Compound	Symmetry	Theory	Bulk modulus [GPa]
ScHfAg	No. 62	MACE-MPA-0 (machine-learned potential)	82
CsLiTeBr5Cl	No. 1	SevenNet-l3i5+D3(BJ) (machine-learned potential)	12